Computed values

formula  system  method  remark  Ti 2p3/2 binding energy (referenced to the Fermi level, calibrated to one measured line) [eV]
clean C54-TiSi₂(001)  surface Ti atom (bonded to 7 Si, and to N of the adsorbate; 0.2 Å above the adsorbate-free surface's top heavy atom; one of 2 alike) beside intact adsorbed Ta(NtBu)(NEt2)3, 0.64 nm⁻² coverage  r2SCAN ΔSCF on r2SCAN+rVV10 geometries  its lab check passed, but had no case like this; the thin slab distorts; the surface is metastable, as it has a lower form; partly dissociated, with a bond stretched by over 18%; its calibration, in a metal, may not carry over; at best metastable, as a reacted form is lower; a bond of the surface opens  454.10